tetragonal Ca2AsVO6 in I4/m, lattice fixed to that of Ca2SbVO6 by LDA -> calculated band gap 0.00 eV